DFT results

## YBi(PO4)2 (I-4m2), pair: Bi Y
a learned potential results
energy above the parent crystal of the most favorable other chemical ordering, from a machine-learning interatomic potential in cells optimized by it and not by DFT (smallest cells, or any if clearly below the parent): -5 meV/atom